Simulation summary

We ran ωB97X-D3(BJ) on the gas-phase protolysis Rh(CH2CHCHCH2)Cp + CH3CH2OH → Rh(CH2CHCHCH2)(CH3CH2O) + CpH and found that its d(Rh–O) of the new bond in the first product is 1.88 Å, its Mayer bond index for the Rh-O bond formed in the first product is 0.71, its Hirshfeld atomic charge of rhodium in product 1 is 0.38 e, its newly formed H–C bond distance in product 2 is 1.11 Å and its Mayer bond order of the new H-C bond in the second product is 0.92.
When the transition state of the gas-phase silylation Rh(acac)(cod) + SiHCl3 → Rh(SiCl3)(cod) + Hacac (singlet path, step 1 of 2; Hacac: acetylacetone (enol), acac: acetylacetonate, cod: 1,5-cyclooctadiene) is calculated with ωB97X-D3(BJ), the Rh-O bond length (bond that breaks during the reaction) is 2.03 Å, the Mayer bond order (MBO) of the Rh–O bond cleaved during the reaction is 0.73, the H-Si bond length (bond that breaks during the reaction) is 1.50 Å, the Mayer bond order (MBO) of the H–Si bond cleaved during the reaction is 0.74, the r_Rh–Si (bond formed during the reaction) is 2.79 Å and the Rh-Si Mayer bond order (bond formed by the reaction) is 0.27.
When the transition state of the gas-phase protolysis Rh(acac)(cod) + (CH3)2NNH2 → Rh(CH3N(CH3)NH)(cod) + Hacac (singlet path; Hacac: acetylacetone (enol), acac: acetylacetonate, cod: 1,5-cyclooctadiene) is calculated with ωB97X-D3(BJ), the bond-breaking Rh···O distance is 2.14 Å, the bond order (Mayer) of the Rh–O bond undergoing cleavage is 0.23, the bond-breaking H···N distance is 2.37 Å, the bond order (Mayer) of the H–N bond undergoing cleavage is 0.00, the length of the developing rhodium–nitrogen bond is 2.01 Å and the MBO(Rh···N) for the bond being formed is 0.66.